{"compound": "tetragonal MgBeTe2", "space_group": "#122", "method": "r2SCANh", "remark": "without LO-TO splitting", "highest zone-center phonon [cm⁻¹]": 453}
{"compound": "monoclinic niobium diarsenide (NbAs2)", "space_group": "#12", "method": "r²SCAN", "density [g/cm³]": 7.38, "energy above competing phases [meV/atom]": -80, "cohesive energy [eV/atom]": 4.67, "states at Fermi level [per eV per atom]": 0.07, "expt.": "density = 7.41 g/cm³ (monoclinic)"}
{"compound": "spinel magnesium cobaltite", "method": "r2SCAN+U", "magnetic moment [μB per atom]": 0.00}
{"compound": "tetragonal Sr2RuN2", "space_group": "#139", "system": "(001) surface plane", "method": "r²SCAN", "surface energy [J/m²]": 0.63}